Calculated properties

HSE12 gives Al₂BP₃ (I4̄m2) a theoretical band gap of 1.92 eV.
DFT-PBEsol gives HgK₂Se₄Si (I4̄2m) (+2.4% uniaxial strain along [001]) (remark: without LO-TO splitting) a highest zone-center phonon of 389 cm⁻¹.
vdW-DF3-opt2 gives Ca2MgS3 (P-3m1) an elastic constant C13 of 40.08 GPa, an elastic constant C33 of 119.0 GPa, an elastic constant C44 of 48.35 GPa, a Poisson's ratio (Hill average) of 0.232, a longitudinal speed of sound in a polycrystal of 6.802 km/s and a transverse speed of sound in a polycrystal of 4.018 km/s.
DFT-PBEsol predicts that BaCu₂Ge₂La (P4mm) has a formation energy of -0.48 eV per atom.
HSE12s predicts that Cd₃MnSe₄ (R3m) (remark: not the ground state) has a lowest optical phonon at the zone centre (negative if imaginary) of 30.12 cm⁻¹.
DFT-PBEsol gives CoGeIrTi (I4̄m2) (+2% uniaxial strain along [001]) (remark: without LO-TO splitting) a highest zone-center phonon of 297 cm⁻¹.
DFT-PBEsol gives BiInTe₂ (R3m) a volume of 33.1 Å³ per atom.
HISS predicts that VPt (Cmmm) has a theoretical band gap of 0.00 eV.